With r2SCAN, we obtain for magnesium selenide (MgSe) [P63/mmc, hexagonal] (temperature: 300, carriers: holes, doping: 19) a ratio of POP to total scattering rate for holes in the pristine crystal at T = 300 K of 90 %, a polar optical phonon scattering rate of holes in the pure crystal at 300 K of 103.9 per ps, a deformation potential constant for holes of 2.5 eV, an ε_inf specified in the AMSET settings of 4.6, a low-frequency dielectric constant used as input to AMSET of 16.2 and an effective polar-mode energy Epo of 38 meV. Calculations on matlockite-type bismuth oxybromide with r²SCAN+rVV10 yield an electron effective mass of 0.36 m₀. Calculations on CdSnSCl2 [Cmcm, orthorhombic] (gap: HSE06, wavelength: 589, thickness: 500) with an independent-particle absorption spectrum (r²SCAN, shifted to HSE06's gap) yield a calculated offset of the absorption edge above Eg of 0.15 eV, a refractive index at a wavelength of 589 nm of 2.33 and an optical birefringence at 589 nm of 0.098. Calculations on Sb2(NH3)O3 [P31m, trigonal] with HSE06 yield a calculated band-gap energy of 3.84 eV. With r2SCAN, we obtain for Li3Rh [Fm-3m] a calculated band-gap energy of 0.00 eV. Calculations on CH3NH3SnI3 [R3m, rhombohedral] with r²SCAN+rVV10 yield a ΔHf of -0.39 eV per atom. Calculations on Sr4Zr3(CN2)10 [P2221] with r2SCAN yield a mean atomic volume of 16.4 Å^3/atom. Calculations on ε-Ag3Sn [Pmmn] with r2SCAN yield a net magnetization of 0.00 μB per atom. With HSE06 (with PBE's spin-orbit coupling added), we obtain for TlLu(SO4)2 [R-3, rhombohedral] (gap: HSE06, wavelength: 589, thickness: 500) a calculated Eg^dir − Eg (with SOC) of 0.59 eV. With r²SCAN+rVV10, we obtain for Ba2YPaO6 [Fm-3m, cubic] a density of 6.80 g cm⁻³, an energy above the lowest-energy combination of other phases of 36 meV/atom and an atomization energy per atom of 6.94 eV per atom. With r²SCAN, from the optical spectrum, we obtain for h-ZrRuP [P-62m] an intraband plasma frequency of 2.91 eV. Calculations on ScNbIr2Bi2 [I-42d] with HSE06 yield a calculated minimum direct band gap of 1.41 eV. Calculations on Be4AlC3 [R-3m] with r2SCAN yield a mean atomic volume of 7.4 Å^3/atom. With r2SCAN, we obtain for Li2HfP2 [P-3m1] a density of 5.04 g cm⁻³, an energy above the lowest-energy combination of other phases of -41 meV/atom, an atomization energy per atom of 4.33 eV per atom and an electronic density of states at the Fermi level N(EF) of 0.02 per eV per atom. With r²SCAN+rVV10, we obtain for double perovskite LiBa2ReO6 [Fm-3m] a net magnetization of 0.00 μB per atom. Calculations on LiInPo2 [I-42d] with r²SCAN+rVV10 yield a net magnetization of 0.00 μB per atom. With a calculation of effective masses (r²SCAN on HSE06+D3's structure, without spin-orbit coupling), we obtain for PbSnI4 [Pmm2, orthorhombic] a smallest principal effective mass of holes of 0.33 m₀, a highest hole effective mass in any crystal direction of 1.01 m₀, an energy separation to the next band at the valence band maximum of 0.50 eV, a minimum energy separation to the next conduction band for states near the CBM of 0.29 eV, a smallest energy separation to the next band among states near the valence band maximum of 0.45 eV and an energy of the lowest opposite-spin conduction state above the conduction band minimum of 0.00 eV. Calculations on ScZnAl2 [P4/mmm, tetragonal] with isotropic Eliashberg theory in r²SCAN yield a superconducting critical temperature Tc (isotropic Migdal–Eliashberg, r2SCAN) of 0.0 K. Calculations on titanyl sulfate (TiO(SO4)) [Pnma, orthorhombic] with r²SCAN+rVV10 yield a highest zone-centre vibrational wavenumber excluding the longitudinal-optical (LO) shift of 1220 1/cm, a phonon frequency ω of the strongest Raman-active mode with 120 < ω < 400 cm⁻¹ of 282 1/cm, an absolute Raman efficiency of the dominant line in the 120–400 cm⁻¹ window of 763.5 10⁻⁹ per cm and steradian, a combined scattering efficiency of all Raman peaks from 120 to 400 cm⁻¹ (longitudinal optical phonons omitted) of 1435.8 10⁻⁹ per cm and steradian and a Raman area ratio A_peak/A_total (strongest peak within 120–400 cm⁻¹ over full spectrum) of 13 %. With Boltzmann equation in PET-MAD (on a structure that the potential relaxed and DFT didn't), we obtain for PbZr(AsO4)2 [I-4, tetragonal] (temperature: 300) an average lattice thermal conductivity at 300 K from the Boltzmann transport equation with a machine-learned potential of 2.30 W m-1 K-1, a κph at 300 K along the most thermally conductive direction, from the BTE using a machine learning potential (MLP) of 2.80 W m-1 K-1, a min. principal κL (300 K, BTE, MLIP) of 1.40 W m-1 K-1, a κL anisotropy (max/min) at 300 K from the phonon BTE with an ML potential of 2.04, a mean lattice contribution to the thermal conductivity at 300 K with all elements monoisotopic (Boltzmann equation, machine-learnt potential) of 2.30 W m-1 K-1 and a mean ratio of phonon linewidth to phonon frequency at 300 K from the Boltzmann equation with MLIP force constants of 2.6 %. With rev-vdW-DF2, we obtain for (NO2)H2F2(HF2) [C2/m] a density of 1.84 g cm⁻³ and an energy above the lowest-energy combination of other phases of 22 meV/atom. Calculations on lithium imide (Li2NH) [Pmmn, orthorhombic] with r²SCAN+D3 yield a ΔHf of -0.59 eV per atom. In experiments on Li2NH (cubic), the formation enthalpy is -221 kJ/mol, or -0.573 eV/atom (298 K). Calculations on ZrBrCl [P-6m2, hexagonal] with r²SCAN+rVV10 yield a density of 4.94 g cm⁻³, an energy above the lowest-energy combination of other phases of 10 meV/atom and an atomization energy per atom of 4.69 eV per atom. With PBEsol, we obtain for Li2YCu2As2 [R-3m] a net magnetization of 0.00 μB per atom. Calculations on TlInBi [P63/mmc] with linear response in PBEsol yield an electron-phonon interaction constant λ of 1.08. With r2SCAN, we obtain for MgTiB4 [P6/mmm, hexagonal] an electrical resistivity of a square nanowire 8 nm wide at 300 K (r2SCAN) of 19.8 micro-ohm cm. Calculations on HgTi2Si2N5 [P3m1] with r²SCAN+rVV10, from the optical spectrum yield an intraband plasma frequency of 4.13 eV. With HSE06, we obtain for HgSO3F [P-1] a calculated minimum direct band gap of 4.87 eV. Calculations on Bi2CdS4 [Fd-3m, cubic] with HSE06 yield a calculated minimum direct band gap of 2.45 eV and a calculated Eg^SOC of 1.37 eV. With HSE06, changed by as much as spin-orbit coupling changes PBE's, we obtain for HgInTeCl3 [P21/m] (gap: HSE06, wavelength: 589, thickness: 500) a calculated Eg^SOC of 3.12 eV. With r²SCAN+rVV10, we obtain for LiPa7P4S12 [P1, triclinic] a calculated band-gap energy of 0.97 eV. Calculations on Yb3InP [P4/mmm, tetragonal] with r2SCAN yield a net magnetization of 0.00 μB per atom.